Calculated properties

Task: estimate the r2SCAN result for cubic InKNa₂F₆ (Fm3̄m).
Answer: average volume per atom 18 Å³ per atom

Task: estimate the LDA result for Ga2SeS (P3m1) (at 4.5 GPa).
Answer: average volume per atom 20 Å³ per atom

Task: estimate the rigid-ion Morse (force field) result for cubic Ti₂SrBaO₆ (Fm3̄m) (+2.4% biaxial strain in the (110) plane).
Answer: average volume per atom 13 Å³ per atom

Task: estimate the PBEsol+D3 result for monoclinic GaInPAs (Cm) (-0.75% biaxial strain in the (001) plane).
Answer: average volume per atom 24 Å³ per atom

Q: What does PBE give for orthorhombic AlGa₂NP₂ (Imm2) (at 5 GPa)?
A: The average volume per atom is 16 Å³ per atom.

Task: estimate the LDA result for cubic PbSr₂GeO₆ (Fm3̄m).
Answer: average volume per atom 13 Å³ per atom

Task: estimate the PBE result for CuAu-ordered Ga₀.₅Al₀.₅As.
Answer: average volume per atom 24 Å³ per atom

Task: estimate the PET-OMat-S (machine-learned potential) result for YHfCo11 (Imm2).
Answer: average volume per atom 13 Å³ per atom

Task: estimate the PBEsol result for monoclinic VTaH (Cm) (-3% biaxial strain in the (001) plane).
Answer: average volume per atom 11 Å³ per atom

Q: What does r2SCAN+rVV10 give for monoclinic ordered WSe₁.₅S₀.₅ (Cm) (-1.5% biaxial strain in the (100) plane)?
A: The average volume per atom is 20 Å³ per atom.

Q: What does PBEsol give for zinc-blende SnC (F4̄3m) (-0.8% uniaxial strain along [110])?
A: The average volume per atom is 16 Å³ per atom.

Q: What does PBEsol give for monoclinic GeSn₂N₄ (P2₁/m) (-2% uniaxial strain along [001])?
A: The average volume per atom is 15 Å³ per atom.